Computed values

r²SCAN+rVV10 run on Ba₂CdO₂I₂ (C2/m, no. 12) finished: hole effective mass along a direction 13° from [101̄] = 2.5 m_0, hole mass along the b-axis = 2.7 m_0, hole effective mass along a direction 13° from [101] = 4.7 m_0
r2SCAN run on intermetallic V₅Ir₂Pt₄ (Pbam, no. 55) finished: atomic volume = 14.3 Å3/atom